crystal & symmetry & case & functional & remark & direction-averaged in-plane stress σ$_{ip}$ (positive for tension) [GPa] \\
\hline
CaPdBN & P4/nmm & +3% biaxial strain in the (110) plane & DFT-r2SCAN & - & 7.806 \\
Mn2CoGe & P4/mmm & +1.5% biaxial strain in the (001) plane & DFT-PBEsol & - & 4.108 \\
ε-Ag$_3$Sn & - & +2% biaxial strain in the (100) plane & DFT-r2SCAN & - & 1.962 \\
C$_6$H$_8$N$_{10}$O$_{10}$ & P$\bar{1}$ & +0.5% biaxial strain in the (001) plane & r²SCAN+D3(BJ) & - & 0.131 \\
LaCoGe & P4/nmm & -0.75% biaxial strain in the (001) plane & DFT-PBEsol & - & -1.075 \\
PdNi$_2$ & P$\bar{3}$m1 & +1.5% biaxial strain in the (0001) plane & DFT-PBEsol & - & 5.480 \\
TaWMo4CuIr & Pmm2 & +3% biaxial strain in the (010) plane & DFT-r2SCAN & - & 14.14 \\
Nb$_5$Mn$_4$Ru & P4/mmm & +3% biaxial strain in the (001) plane & DFT-r2SCAN & - & 12.87 \\
Ga$_2$TeSe & Ima2 & +1.5% biaxial strain in the (001) plane & rMS-RPBEl & - & 0.922 \\
MnFe$_4$Pt$_3$ & Pm & +2% biaxial strain in the (001) plane & SevenNet-0 (machine-learned potential) & doubtful & 3.278 \\
BaSrGa$_6$AlIn & Imm2 & +1% biaxial strain in the (010) plane & DFT-PBEsol & - & 0.846 \\
Pb2YNbO6 & C2/m & +2.4% biaxial strain in the (001) plane, other dimensions held & DFT-r2SCAN & - & 7.145 \\
Ni$_2$Cu$_3$ & Immm & -1% biaxial strain in the (100) plane & HISS & - & -3.070 \\
L12-ordered Au$_3$Cu & - & -1% biaxial strain in the (111) plane & DFT-PBEsol & - & -1.843 \\
polar orthorhombic ZrO$_2$ & - & +3% biaxial strain in the (010) plane & DFT-PBEsol & - & 9.617 \\
HgPb3Se2Te2 & Cmmm & +1.2% biaxial strain in the (010) plane & DFT-r2SCAN & - & 1.495 \\